crystal  space group  system  functional  energy relative to the unstrained structure [meV atom⁻¹]  uniaxial tensile stress (negative in compression) [GPa]
intermetallic CoCuAl2  P4/mmm  -1.5% [001] uniaxial strain  MACE-MPA-0 (machine-learned potential)  0.940  -1.698